First-principles data

| formula | space group | case | method | remark | isotropic hyperfine interaction constant A_iso for ⁸⁷Sr [MHz] | axial part (A∥ − A_iso)/2 of the ⁸⁷Sr hyperfine interaction [MHz] |
|---|---|---|---|---|---|---|
| monoclinic ZrO2 | P21/c | Ge on Zr's site next to Sr on Zr's site, charge -1, spin 1/2, about C1 symmetry, nucleus: Sr with 7 O at 2.29 to 2.57 Å, part of the defect, 4.45 Å from the atom with the most spin | r2SCAN on HSE06 geometries | this charge is never the stable one; the isotropic part lacks core polarization | -10.9 | -2.23 |
| tetragonal SrTiO3 | I4/mcm | Tc on Ti's site, charge +2, spin 1/2, about C1 symmetry, nucleus: Sr with 12 O at 2.65 to 2.87 Å, 3.42 Å from the atom with the most spin | DD-PBE0 on HSE06 geometries | some of the distortion may be the host's own; the isotropic part lacks core polarization | -0.78 | -0.17 |